First-principles data

La5Ga4Al in P4/mmm was studied in r2SCAN, where its ε″ (interband, 3 eV) equals 11 and its ε″ (interband, 5 eV) equals 6.4. Within r2SCAN, LaMg$_8$Al$_4$ in #139 is found to have an ε″ (interband, 0.5 eV) of 86, an ε″ (interband, 0.75 eV) of 77, an ε″ (interband, 1 eV) of 54, an ε″ (interband, 1.25 eV) of 49, an ε″ (interband, 1.5 eV) of 41 and an ε″ (interband, 2 eV) of 26. YPdPtZn in R3m was studied in r2SCAN, where its ε″ (interband, 0.5 eV) equals 108, its ε″ (interband, 0.75 eV) equals 74, its ε″ (interband, 1 eV) equals 33, its ε″ (interband, 1.25 eV) equals 22, its ε″ (interband, 1.5 eV) equals 13 and its ε″ (interband, 2 eV) equals 12. LaNi2As2 in I4/mmm was studied in r2SCAN, where its ε″ (interband, 3 eV) equals 8.1 and its ε″ (interband, 5 eV) equals 9.5.